| Compound | Space group | Functional | Elastic constant C33 [GPa] | Elastic constant C44 [GPa] | Poisson's ratio (Hill average) | Vickers hardness (empirical estimate) [GPa] | Longitudinal speed of sound in a polycrystal [km/s] | Transverse speed of sound in a polycrystal [km/s] |
|---|---|---|---|---|---|---|---|---|
| Al2AsSb | P-4m2 | LDA | 98.11 | 46.48 | 0.259 | 5.557 | 5.241 | 2.988 |